{"compound": "Zr3Pd2N2(0001) surface", "space_group": "R-3m, rhombohedral", "method": "PBEsol", "work function φ [eV]": 4.19}
{"compound": "W2B (ditungsten boride)", "space_group": "I4/mcm, tetragonal", "system": "(101) facet", "method": "r2SCAN", "work function φ [eV]": 4.38}
{"compound": "Fe2Pd5Pt2(31-3) surface", "space_group": "C2/m, monoclinic", "method": "r2SCAN", "work function φ [eV]": 4.99}
{"compound": "PtGaAl(110) surface", "space_group": "F-43m, cubic", "method": "r2SCAN", "work function φ [eV]": 4.61}
{"compound": "La2CuTe(10-14) surface", "space_group": "R-3m, rhombohedral", "method": "r2SCAN", "work function φ [eV]": 3.02}
{"compound": "CaTaN2(10-14) surface", "space_group": "R-3m, rhombohedral", "method": "r2SCAN", "work function φ [eV]": 1.86}
{"compound": "Zr3C2(0001) surface", "space_group": "P-3m1, trigonal", "method": "r²SCAN+rVV10", "work function φ [eV]": 4.59}
{"compound": "B33 nitinol(010) surface", "system": "NSP calculation", "method": "r2SCAN", "work function φ [eV]": 4.00}
{"compound": "Ba3NTe(211) surface", "space_group": "Pm-3m, cubic", "method": "r2SCAN", "work function φ [eV]": 2.33}
{"compound": "ScGa2Al(221) surface", "space_group": "P4/mmm, tetragonal", "method": "r2SCAN", "work function φ [eV]": 4.02}
{"compound": "Mn3FeCo4As2(001) surface", "space_group": "I4/mmm, tetragonal", "method": "r2SCAN", "work function φ [eV]": 3.89}
{"compound": "Mg3Pd13Si2(113) surface", "space_group": "P4/mmm, tetragonal", "method": "PBEsol", "work function φ [eV]": 4.71}
{"compound": "YFe4P2(211) surface", "space_group": "P42/mnm, tetragonal", "method": "r2SCAN", "work function φ [eV]": 4.06}
{"compound": "Zr6Ru6OsAl(4-3-11) surface", "space_group": "R-3, rhombohedral", "method": "r2SCAN", "work function φ [eV]": 3.69}
{"compound": "B20 PtAl(201) surface", "space_group": "P213, cubic", "method": "r2SCAN", "work function φ [eV]": 4.64}
{"compound": "ZrIn", "space_group": "Cmcm", "system": "(112) surface", "method": "PBEsol", "work function φ [eV]": 4.04}
{"compound": "MnCo5Ga6(011) surface", "space_group": "Immm, orthorhombic", "method": "r2SCAN", "work function φ [eV]": 3.89}
{"compound": "LaNi4Rh(041) surface", "space_group": "Cmmm, orthorhombic", "method": "r2SCAN", "work function φ [eV]": 3.68}
{"compound": "Ti5Ge4(121) surface", "space_group": "Pnma, orthorhombic", "method": "PBEsol", "work function φ [eV]": 4.34}
{"compound": "Mg2Ni3Cu(20-25) surface", "space_group": "R-3m, rhombohedral", "system": "NSP calculation", "method": "r2SCAN", "work function φ [eV]": 3.95}
{"compound": "HfW7(201) surface", "space_group": "C2/m, monoclinic", "method": "r2SCAN", "work function φ [eV]": 4.73}
{"compound": "alpha-Hg", "space_group": "R-3m", "system": "(01-12) surface", "method": "r²SCAN+rVV10", "work function φ [eV]": 4.31, "measured": "Hg (solid, R-3m): work function 4.43 eV (polycrystal, 173 K)"}
{"compound": "YbGaAlSe2S2", "space_group": "P4", "system": "(110) surface", "method": "r2SCAN", "work function φ [eV]": 5.06}
{"compound": "V9N4(10-12) surface", "space_group": "R-3m, rhombohedral", "method": "r2SCAN", "work function φ [eV]": 3.81}